Computed values

V_O in TiN(111)/o-Hf$_{0.5}$Zr$_{0.5}$O$_2$/TiN(111) with 5.6 excess O/nm², host: orthorhombic Hf$_{0.5}$Zr$_{0.5}$O$_2$, site coordination: 1 Hf + 2 Zr, distance from electrode surface plane: 8.8 Å at interface 2, density: 6.3×10¹³ cm⁻² by LAK (remark: one site in one model) => Bader charge transfer from defect to electrode, in electrons gained by the electrode 0.00
N on the O site of an amorphous Al$_2$O$_3$ film stacked between Ru(0001) electrodes, 1.4 Å from the terminating plane of the electrode at interface 1, local bonding 2 Al + 1 Ru, density per area 10.5×10¹³ cm⁻² by r2SCAN (remark: one site in one model; the defect moves or rebonds away from this site) => Bader charge transfer from defect to electrode, in electrons gained by the electrode 0.25, shortest bond length of the N atom, to Ru 1.99 Å, Bader charge on N -1.27 e